Computed values

[r2SCAN] RhAl (rhodium aluminide) (space group Pm3̄m), under uniaxial tension along [100], all other stress components relaxed (remark: past the first instability in r2SCAN): separation of the neighboring rhodium atoms pulled apart most under tensile loading to 57.5% strain = 4.688 Å, separation of the neighboring rhodium atoms pulled apart most under tensile loading to 60% strain = 4.762 Å, separation of the neighboring rhodium atoms pulled apart most under tensile loading to 62.5% strain = 4.837 Å